Calculated properties

Crystal; Space group; Case; Functional; Remark; Work function [eV]; measured
palladium disulfide; -; neutral vacancy on the Pd sublattice (V_{Pd}) in a sheet, 24-atom simulation cell; vdW-DF2; doubtful; 5.56; -
Zr2CN; R-3m; (10-10) surface, 5.7 Å film; DFT-PBE; -; 3.73; -
(001) palladium monosilicide surface; Pmmn; d_slab = 15.0 Å; r2SCAN+rVV10; -; 4.19; -
(010) ZrPtSi surface; Pnma; d_slab = 7.8 Å; DFT (LDA); -; 4.68; -
(11-20) Pd2BiSb surface; P-6m2; d_slab = 4.2 Å; PW91; -; 3.93; -
(010) nickel germanide surface; Pmmn; d_slab = 10.1 Å; DFT-PBE; -; 4.57; -
MoIr; P-6m2; (11-20) surface, 6.9 Å film; DFT-PBEsol; -; 4.44; -
(010) WGeSi surface; Cmmm; d_slab = 8.1 Å; DFT (r2SCAN); -; 4.45; -
TiSnS2Se2; P2/m; sheet, 2 layers; MS2; -; 5.99; -
tantalum digermanide; -; (0001) film, around 9 Å in thickness; DFT-PBE; -; 4.31; -
(110) Hf2VRh surface; P4/mmm; d_slab = 4.5 Å; DFT-PBE; -; 3.94; -
(0001) dhcp aluminum surface; P63/mmc; d_slab = 11.8 Å; DFT (r2SCAN); -; 4.12; Al (Fm-3m): work function = 4.26 eV
RuAl; -; (110) film, about 11 Å thick, with Ti for the outermost Al; r2SCAN+SOC; -; 4.79; -
(100) ordered Ta0.5Nb0.5N surface; Imm2; d_slab = 7.2 Å; DFT (LDA); -; 4.73; -
GeSe; -; Br substituting for Se in a sheet, 1 in 18; DFT-PBE; -; 3.36; -
Ti4AgCu; P4/mmm; (110) surface, 4.1 Å film; DFT-PBEsol; -; 3.95; -
(100) TiIrO4 surface; Cmmm; d_slab = 12.8 Å; DFT-PBE; -; 5.82; -
Sr2Pt2Cd; Immm; (100) surface, 4.5 Å film; DFT (LDA); -; 3.36; -
Fe2Co; -; (010) film, ~8 Å thick ({110} of the parent cubic lattice), outermost Fe replaced by Cu; DFT (r2SCAN); -; 4.75; -
Ni4GeSi; Pmn21; (100) surface, 5.6 Å film; DFT (LDA); -; 4.94; -
ordered Zr0.5Ti0.5Se2; -; Al substituting for Ti (Al_{Ti}) in a sheet, +0.5% in-plane biaxial strain, 25% Al doping; DFT-PBEsol; -; 5.75; -
(100) ordered Zr0.5Ti0.5GeSi surface; C2; d_slab = 6.6 Å; DFT-PBE; -; 4.06; -
potassium; -; (111) film, ~12 Å thick, outermost K replaced by In; DFT-PBE; -; 2.29; -
(10-11) AuAg surface; R-3m; d_slab = 7.5 Å; DFT-PBE; -; 4.78; -